[HSE06-D3(BJ)//r2SCAN+rVV10] clean InN(0001)-(2×2) surface with In adatoms, reaction GaH(g) → GaH* (adsorption of a growth species), 1.30 nm² cell (remark: not checked against measurements): adsorption energy Ead (more negative means stronger binding) = -2.81 eV